## beta-pyrochlore RbOs2O6, under biaxial strain of -1.5% in the (001) plane
MACE-MPA-0 (machine-learned potential) results
energy relative to the unstrained structure: 3.891 meV/atom
mean in-plane stress σ_∥ (positive = tensile): -2.845 GPa

## Ag2Cu3Al5 in C2/m, shear strain of +6.75% between the [001] and [010] directions
EAM (force field) results
remark: doubtful: it relaxed to a cell whose proportions differ from the given one's by over 8%
energy relative to the unstrained structure: 4.360 meV/atom
shear stress: 1.114 GPa

## AgAl in R-3m, under biaxial strain of -1.2% in the (0001) plane
EAM (force field) results
remark: doubtful: it relaxed to a cell whose proportions differ from the given one's by over 8%
energy relative to the unstrained structure: 2.784 meV/atom
mean in-plane stress σ_∥ (positive = tensile): -2.300 GPa

## Zr3GeO8 in Pmmm, uniaxial ε_[010] = +3%, ε_⊥ = 0
PET-MAD-S 1.6+D3(BJ) (machine-learned potential) results
energy relative to the unstrained structure: 13.73 meV/atom
uniaxial stress σ (positive in tension): 11.71 GPa

## HfMoN2 in P-6m2, biaxially strained by +2.4% in the (11-20) plane, cell otherwise fixed
PET-OMat-S (machine-learned potential) results
energy relative to the unstrained structure: 26.59 meV/atom
mean in-plane stress σ_∥ (positive = tensile): 15.40 GPa

## MgTaNbO6 in P-421m, under biaxial strain of -3% in the (100) plane
SevenNet-l3i5+D3(BJ) (machine-learned potential) results
energy relative to the unstrained structure: 15.79 meV/atom
mean in-plane stress σ_∥ (positive = tensile): -7.240 GPa

## hcp titanium, uniaxial ε_[0001] = +2.25%, ε_⊥ = 0
EAM (force field) results
energy relative to the unstrained structure: 4.648 meV/atom
uniaxial stress σ (positive in tension): 3.526 GPa

## Ga3AlO6 in Cm, -0.8% [010] uniaxial strain
PET-MAD-S 1.6+D3(BJ) (machine-learned potential) results
energy relative to the unstrained structure: 0.617 meV/atom
uniaxial stress σ (positive in tension): -2.460 GPa

## W7Mo in C2/m, +1.6% [010] uniaxial strain
EAM (force field) results
energy relative to the unstrained structure: 4.929 meV/atom
uniaxial stress σ (positive in tension): 6.241 GPa

## MgPd3 in Cmmm, -3.6% [001] uniaxial strain
MACE-MPA-0 (machine-learned potential) results
energy relative to the unstrained structure: 5.678 meV/atom
uniaxial stress σ (positive in tension): -3.523 GPa

## MgZnO2 in R3m, under biaxial strain of -2% in the (10-10) plane
DFT (PBE) results
energy relative to the unstrained structure: 6.045 meV/atom
mean in-plane stress σ_∥ (positive = tensile): -3.805 GPa

## cubic Cs3AlF6 in Fm-3m, +2% uniaxial strain along [111], other dimensions held
DFT (PBE) results
energy relative to the unstrained structure: 0.309 meV/atom
uniaxial stress σ (positive in tension): 0.576 GPa

## SnGeSi in Imm2, +1% [100] uniaxial strain
DFT (PBEsol) results
energy relative to the unstrained structure: 0.602 meV/atom
uniaxial stress σ (positive in tension): 0.874 GPa

## Ge11Si in Cm, under biaxial strain of -1% in the (010) plane
PET-OMAD-S (machine-learned potential) results
energy relative to the unstrained structure: 1.996 meV/atom
mean in-plane stress σ_∥ (positive = tensile): -1.437 GPa

## rock-salt lithium chloride in Fm-3m, under biaxial strain of +2.4% in the (110) plane
DFT (PBEsol) results
energy relative to the unstrained structure: 3.842 meV/atom
mean in-plane stress σ_∥ (positive = tensile): 1.685 GPa

## HfZr2S3Se3 in P3m1, -3% uniaxial strain along [11-20]
rev-vdW-DF2 results
energy relative to the unstrained structure: 8.494 meV/atom
uniaxial stress σ (positive in tension): -3.850 GPa